Computed values

1. monoclinic Sr$_{3}$MgC$_{8}$ in Cm: DFT (LDA) (remark: doubtful: it includes the strain energy of another functional's geometry) energy of mixing from MgC2 and SrC2 in the C2/m structure 42.98 meV/atom